formula & system & theory & result \\
\hline
Ar–Te pair (neutral atoms, isolated) & energetically lowest electronic state obtained & scalar-relativistic r²SCAN & E(next) − E(lowest) for the electron configurations found at R = 2.4 Å 0.21 eV; E(next) − E(lowest) for the electron configurations found at R = 2.6 Å 0.41 eV; E(next) − E(lowest) for the electron configurations found at R = 2.8 Å 0.64 eV; E(next) − E(lowest) for the electron configurations found at R = 3 Å 0.39 eV; E(next) − E(lowest) for the electron configurations found at R = 3.25 Å 0.21 eV; E(next) − E(lowest) for the electron configurations found at R = 3.5 Å 0.11 eV \\
Ge–Sr pair (neutral atoms, isolated) & energetically lowest electronic state obtained & scalar-relativistic r²SCAN & E(next) − E(lowest) for the electron configurations found at R = 2.2 Å 0.38 eV; E(next) − E(lowest) for the electron configurations found at R = 2.4 Å 0.17 eV; E(next) − E(lowest) for the electron configurations found at R = 2.6 Å 0.28 eV \\
Na–Re pair (neutral atoms, isolated) & energetically lowest electronic state obtained & scalar-relativistic r²SCAN & E(next) − E(lowest) for the electron configurations found at R = 0.8 Å 0.39 eV; E(next) − E(lowest) for the electron configurations found at R = 0.9 Å 0.03 eV; E(next) − E(lowest) for the electron configurations found at R = 1.2 Å 0.37 eV; E(next) − E(lowest) for the electron configurations found at R = 1.3 Å 0.36 eV; E(next) − E(lowest) for the electron configurations found at R = 1.4 Å 0.16 eV; E(next) − E(lowest) for the electron configurations found at R = 1.5 Å 0.46 eV \\
an isolated pair of neutral Si and Tc atoms & lowest electronic state found & scalar-relativistic r²SCAN & E(next) − E(lowest) for the electron configurations found at R = 0.7 Å 0.66 eV; E(next) − E(lowest) for the electron configurations found at R = 0.8 Å 0.62 eV; E(next) − E(lowest) for the electron configurations found at R = 0.9 Å 0.17 eV; E(next) − E(lowest) for the electron configurations found at R = 1 Å 0.97 eV; E(next) − E(lowest) for the electron configurations found at R = 1.1 Å 0.92 eV; E(next) − E(lowest) for the electron configurations found at R = 1.2 Å 0.24 eV \\
Ba–W pair (neutral atoms, isolated) & energetically lowest electronic state obtained & scalar-relativistic r²SCAN & E(next) − E(lowest) for the electron configurations found at R = 0.4 Å 0.26 eV; E(next) − E(lowest) for the electron configurations found at R = 0.6 Å 0.93 eV; E(next) − E(lowest) for the electron configurations found at R = 0.7 Å 0.04 eV; E(next) − E(lowest) for the electron configurations found at R = 1.2 Å 0.34 eV; E(next) − E(lowest) for the electron configurations found at R = 1.3 Å 0.69 eV; E(next) − E(lowest) for the electron configurations found at R = 1.4 Å 0.02 eV \\
N–Tc pair (neutral atoms, isolated) & energetically lowest electronic state obtained & scalar-relativistic r²SCAN & E(next) − E(lowest) for the electron configurations found at R = 1.3 Å 0.34 eV; E(next) − E(lowest) for the electron configurations found at R = 1.4 Å 0.37 eV \\
Na–Rh pair (neutral atoms, isolated) & energetically lowest electronic state obtained & scalar-relativistic r²SCAN & E(next) − E(lowest) for the electron configurations found at R = 0.7 Å 0.59 eV; E(next) − E(lowest) for the electron configurations found at R = 0.8 Å 0.92 eV; E(next) − E(lowest) for the electron configurations found at R = 1.5 Å 0.54 eV; E(next) − E(lowest) for the electron configurations found at R = 1.6 Å 0.01 eV; E(next) − E(lowest) for the electron configurations found at R = 1.8 Å 0.37 eV; E(next) − E(lowest) for the electron configurations found at R = 2 Å 0.31 eV \\
Rb–Hf pair (neutral atoms, isolated) & energetically lowest electronic state obtained & scalar-relativistic r²SCAN & E(next) − E(lowest) for the electron configurations found at R = 1.5 Å 0.06 eV; E(next) − E(lowest) for the electron configurations found at R = 1.6 Å 0.24 eV; E(next) − E(lowest) for the electron configurations found at R = 1.8 Å 0.44 eV; E(next) − E(lowest) for the electron configurations found at R = 2 Å 0.46 eV; E(next) − E(lowest) for the electron configurations found at R = 2.2 Å 0.43 eV; E(next) − E(lowest) for the electron configurations found at R = 2.4 Å 0.32 eV \\
Cr–Ni pair (neutral atoms, isolated) & energetically lowest electronic state obtained & scalar-relativistic r²SCAN & E(next) − E(lowest) for the electron configurations found at R = 0.9 Å 0.03 eV; E(next) − E(lowest) for the electron configurations found at R = 1 Å 0.03 eV; E(next) − E(lowest) for the electron configurations found at R = 1.1 Å 0.01 eV; E(next) − E(lowest) for the electron configurations found at R = 1.2 Å 0.15 eV; E(next) − E(lowest) for the electron configurations found at R = 1.3 Å 0.23 eV; E(next) − E(lowest) for the electron configurations found at R = 1.4 Å 0.27 eV \\
V–Nb pair (neutral atoms, isolated) & energetically lowest electronic state obtained & scalar-relativistic r²SCAN & E(next) − E(lowest) for the electron configurations found at R = 0.35 Å 0.64 eV; E(next) − E(lowest) for the electron configurations found at R = 0.4 Å 0.06 eV; E(next) − E(lowest) for the electron configurations found at R = 0.45 Å 0.65 eV; E(next) − E(lowest) for the electron configurations found at R = 0.5 Å 0.82 eV; E(next) − E(lowest) for the electron configurations found at R = 0.7 Å 0.97 eV; E(next) − E(lowest) for the electron configurations found at R = 0.8 Å 0.79 eV \\
Si–Y pair (neutral atoms, isolated) & energetically lowest electronic state obtained & scalar-relativistic r²SCAN & E(next) − E(lowest) for the electron configurations found at R = 0.6 Å 0.57 eV; E(next) − E(lowest) for the electron configurations found at R = 0.7 Å 0.50 eV; E(next) − E(lowest) for the electron configurations found at R = 0.8 Å 0.90 eV; E(next) − E(lowest) for the electron configurations found at R = 0.9 Å 0.17 eV; E(next) − E(lowest) for the electron configurations found at R = 1 Å 0.31 eV; E(next) − E(lowest) for the electron configurations found at R = 1.1 Å 0.84 eV \\
Y + Y system (two neutral atoms in free space) & energetically lowest electronic state obtained & scalar-relativistic r²SCAN & E(next) − E(lowest) for the electron configurations found at R = 2.6 Å 0.13 eV \\
Nb–Hf pair (neutral atoms, isolated) & energetically lowest electronic state obtained & scalar-relativistic r²SCAN & E(next) − E(lowest) for the electron configurations found at R = 0.35 Å 0.10 eV; E(next) − E(lowest) for the electron configurations found at R = 0.4 Å 0.74 eV; E(next) − E(lowest) for the electron configurations found at R = 0.9 Å 0.40 eV; E(next) − E(lowest) for the electron configurations found at R = 1.2 Å 0.35 eV; E(next) − E(lowest) for the electron configurations found at R = 1.3 Å 0.47 eV; E(next) − E(lowest) for the electron configurations found at R = 1.5 Å 0.84 eV \\
In–Lu pair (neutral atoms, isolated) & energetically lowest electronic state obtained & scalar-relativistic r²SCAN & E(next) − E(lowest) for the electron configurations found at R = 0.9 Å 0.64 eV; E(next) − E(lowest) for the electron configurations found at R = 1 Å 0.35 eV; E(next) − E(lowest) for the electron configurations found at R = 1.1 Å 0.13 eV; E(next) − E(lowest) for the electron configurations found at R = 1.2 Å 0.34 eV; E(next) − E(lowest) for the electron configurations found at R = 1.3 Å 0.33 eV; E(next) − E(lowest) for the electron configurations found at R = 1.4 Å 0.16 eV \\
Ne–Ir pair (neutral atoms, isolated) & energetically lowest electronic state obtained & scalar-relativistic r²SCAN & E(next) − E(lowest) for the electron configurations found at R = 0.8 Å 0.63 eV; E(next) − E(lowest) for the electron configurations found at R = 0.9 Å 0.75 eV; E(next) − E(lowest) for the electron configurations found at R = 1.3 Å 0.84 eV; E(next) − E(lowest) for the electron configurations found at R = 1.4 Å 0.20 eV; E(next) − E(lowest) for the electron configurations found at R = 1.5 Å 0.22 eV; E(next) − E(lowest) for the electron configurations found at R = 1.6 Å 0.45 eV \\
Ar–Nb pair (neutral atoms, isolated) & energetically lowest electronic state obtained & scalar-relativistic r²SCAN & E(next) − E(lowest) for the electron configurations found at R = 1.3 Å 0.02 eV; E(next) − E(lowest) for the electron configurations found at R = 1.4 Å 0.01 eV; E(next) − E(lowest) for the electron configurations found at R = 1.5 Å 0.16 eV; E(next) − E(lowest) for the electron configurations found at R = 1.6 Å 0.34 eV; E(next) − E(lowest) for the electron configurations found at R = 1.8 Å 0.62 eV; E(next) − E(lowest) for the electron configurations found at R = 2 Å 0.77 eV \\